optPBE-vdW gives WCo2Ni (I-4m2, no. 119) a density of states within about 0.2 eV of the Fermi level of 1.144 states/eV per atom, a mean Fermi velocity of 1.840 10⁵ m/s, a spin polarisation near the Fermi level of -45.32 % and a largest spin moment on one atom of 0.602 μB.

DFT (PBEsol) gives Ir3Co4 (R-3m, no. 166) a lowest optical phonon at the zone centre (negative if imaginary) of 50.76 cm⁻¹.

rMS-RPBEl gives BaMgSi (0 1 0) (Pnma, no. 62) (7.1 Å thick) an electron affinity of 2.42 eV.

HSE06 hybrid DFT gives Y3PtIn3Sn2 (10-10) (P-62m, no. 189) (6.5 Å thick) (remark: doubtful) a work function of 3.70 eV.

DFT-LDA predicts that Ti3W2Rh (P4/mmm) has a density of states within about 0.4 eV of the Fermi level of 0.988 states/eV per atom.

r2SCAN+D3(BJ)-ATM+SOC predicts that Ti5Pt4Pd (P4/mmm, no. 123) (remark: doubtful: it includes the strain energy of another functional's geometry) has a formation energy of -0.87 eV per atom.

DFT (PBEsol) predicts that SrCaNF (11-20) (R3m, no. 160) (7.2 Å thick) has an ionization energy of 2.55 eV.

rVV10 gives Al-site Ge (GeAl) in PdNi4AlP (P4/mmm, no. 123) (1 in every 4 substituted) a density of states within about 0.4 eV of the Fermi level of 0.353 states/eV per atom.

r2SCAN meta-GGA predicts that Ba3Cd4Au4 (Immm, no. 71) has a formation energy of -0.61 eV per atom.

HSE06 hybrid DFT predicts that a neutral vacant O site (VO) (site 3 of 4) in LaTi2AlO6 (Pmc21, no. 26) (40-atom cell, chemical potentials of the pure elements) (remark: doubtful: it includes the strain energy of another functional's geometry) has a formation energy of 5.56 eV.

MGGAC gives Hf4Ir3Zn (I4/mmm, no. 139) a density of states within about 0.4 eV of the Fermi level of 0.509 states/eV per atom.

DFT-LDA predicts that WMoGe4 (0 1 0) (Cmmm, no. 65) (12.3 Å thick) (remark: doubtful: it includes the strain energy of another functional's geometry) has a surface energy of 1.89 J/m².

r2SCAN meta-GGA gives a neutral vacant Se site (VSe) (site 2 of 3) in La8Ge3Se5 (R-3m, no. 166) (32 atoms per supercell) a mean outward shift of the defect site's first shell of neighbours of -0.007 Å and a largest shift of a host atom of 0.029 Å.

PET-OMat-S (machine-learned potential) gives Sc3NiPtCu3 (P-62c, no. 190) a shear modulus (Hill average) of 34.65 GPa, a Young's modulus (Hill average) of 93.18 GPa, a highest zone-centre vibration of the computed cell of 288.3 cm⁻¹, an energy of mixing from Sc3Ni2Cu3 and Sc3Pt2Cu3 in the P-62m structure of 9.346 meV/atom, a Poisson's ratio (Hill average) of 0.345 and a longitudinal speed of sound in a polycrystal of 4.498 km/s.

r2SCAN meta-GGA predicts that the (100) surface of Pd3Bi (Pmma) (16.4 Å film) has a computed band gap of 0.00 eV.

SevenNet-0 (machine-learned potential) gives CoNi2InSb (P-6m2) a bulk modulus of 137 GPa.

HSE06 hybrid DFT gives InGa2Al5As8 (Cm, no. 8) a computed widest gap near the Fermi level of 1.799 eV and a computed gap between filled and empty levels of 1.799 eV.

r2SCAN meta-GGA predicts that a neutral vacant Mo site (VMo) in Mg3MoO6 (R3, no. 146) (70 atoms per supercell) has a net spin moment of the cell of 6 μB and a largest spin moment on one atom of 0.828 μB.

HSE06 hybrid DFT predicts that Sn2Ge11Si3 (Pm, no. 6) has a computed widest gap near the Fermi level of 0.417 eV and a computed gap between filled and empty levels of 0.417 eV.

HSE06 hybrid DFT predicts that Hf-site Zr (ZrHf) in SrHfIr2Al (I-4m2, no. 119) (1 in every 5 substituted) has a substitution energy of 0.05 eV.

vdW-DF3-opt1 predicts that the (010) surface of Sc2AlNbO7 (Cm) (13.3 Å film) has an ionization energy of 6.49 eV.

DFT (PBEsol) gives Mg2CdZn2Te5 (1 0 0) (I-4m2, no. 119) (4.4 Å thick) an electron affinity of 3.34 eV.

HSE06 hybrid DFT gives SrRuGe3 (P63/mmc, no. 194) (remark: doubtful: the average over energy may be far from the value at the Fermi level itself, and can even change the other way) a density of states within about 0.4 eV of the Fermi level of 0.235 states/eV per atom.

r2SCAN+D3(BJ)-ATM gives a neutral vacant Zr site (VZr) (site 3 of 3) in Zr5P2S4 (R-3m, no. 166) (33 atoms per supercell) a density of states within about 0.4 eV of the Fermi level of 0.442 states/eV per atom.